Calculated properties

Crystal  Symmetry  Functional  Formation energy ΔE_cp relative to the most competing phases [meV per atom]
Cu(OH)F  No. 4  r²SCAN+rVV10  18